First-principles data

A sheet of GaSbSeTe2 was studied in DFT-PBEsol (remark: doubtful), where its electron affinity χ equals 5.13 eV.